First-principles data

Cs2KRbMg2Cd2Sb4 in Fmm2 by LAK → computed smallest valence-to-conduction band gap at the same k-point 0.701 eV